Simulation summary

| Formula | Case | Theory | Remark | Uptake-rate ratio, O-covered Mo over HfO2, as log10, at 250 °C | Uptake-rate ratio, O-covered Mo over HfO2, as log10, at 400 °C |
|---|---|---|---|---|---|
| Mo(110), with half a layer of O in threefold hollows (2×1) versus amorphous HfO2 with 6.7 OH per nm² | initial uptake of MoO2Cl2 with no inhibitor, precursor at 10 Pa | transition-state theory on rev-vdW-DF2//r2SCAN+rVV10 (no better than guessing on published processes) | this method missed its lab check on sticking probabilities; first steps on ideal surfaces, not a film's selectivity; one patch of a glass that a learned potential made; this approach missed its lab check on selectivity; uptake on O-covered Mo may be too high | 0.0 | -0.3 |